HISS predicts that an interstitial H atom near the interface of a GeO<sub>2</sub> layer on Ge(001) (site in a-GeO<sub>2</sub> at 1.7 Å from interface no. 1, bound to 1 O in the +1 state and to 1 H in the -1 state) (remark: one site in one model; a metastable level in HSE06; its rebonding leaves an atom further out short of a bond; the defect moves or rebonds away from this site; the H stays a proton, with its electrons on the stack's own atoms; its depth differs with its charge; the same calculation in HSE06 missed its lab check) has an ε(0/-1) − E<sub>VBM</sub>, Ge of 0.34 eV.

TASK predicts that near-interfacial oxygen vacancy in the Al<sub>2</sub>O<sub>3</sub>/Ge(001) system (interface no. 2, lower (001) face of Ge/amorphous Al<sub>2</sub>O<sub>3</sub>, 3.4 Å from the interface into the Al<sub>2</sub>O<sub>3</sub>, site coordinated by 3 Al) (remark: one site in one model; one charge is only metastable; a nearby site is lower; a lower state of another sort isn't counted; includes a wider rearrangement of the stack; not converged with the cell's size; the same calculation in HSE06 missed its lab check) has an ε(+1/0) − E<sub>VBM</sub>, Ge of 0.98 eV.

DFT-r2SCAN predicts that germanium dangling bond with two Ge neighbors and one O neighbor, near the interface between Ge(001) and HfO<sub>2</sub> (0.3 Å from the bottom HfO<sub>2</sub>/Ge(001) interface (interface 2), on the Ge side) (remark: one site in one model; one charge is only metastable; the same calculation in HSE06 failed its lab check on Si and SiC) has an ε(+1/0) − E<sub>VBM</sub>, Ge of -0.43 eV and an ε(0/-1) − E<sub>VBM</sub>, Ge of -0.15 eV.